| crystal | space group | system | functional | electron affinity [eV] |
|---|---|---|---|---|
| (001) BaMgO<sub>2</sub> surface | Pnma, No. 62 | thickness t = 18.0 Å | r²SCAN | 1.6 |
| KTlO | C2/m | (010) surface, 5.4 Å film | PBEsol+D3(BJ) | 2.1 |
| (100) ordered Mg<sub>0.5</sub>Hg<sub>0.5</sub>S surface | Pna2<sub>1</sub>, No. 33 | thickness t = 14.2 Å | TASK | 3.6 |
| 14H-lead(II) iodide | P3m1, No. 156 | atomically thin sheet, 1-layer | TASK | 2.8 |